Calculated properties

ordered Ga0.75Al0.25P (space group P-43m), W on the Ga site, alloy with an ordered atomic arrangement / r2SCAN (remark: the spin is unsure) / unpaired electrons (charge +1): 2 / unpaired electrons (charge 0): 1 / unpaired electrons (charge -1): 0.0 / local moment on the W atom (charge +1, in its PAW sphere): 1.49 μB / local moment on the W atom (charge 0, in its PAW sphere): 0.76 μB
ordered Ga0.875Al0.125As (space group F-43m), K on the Ga site, ordered alloy, 24g site, 4 As neighbours at a mean 2.46 Å / r2SCAN / unpaired electrons (charge 0): 0.0 / unpaired electrons (charge -1): 1 / unpaired electrons (charge -2): 0.0 / local moment on the K atom (charge -1, in its PAW sphere): 0.02 μB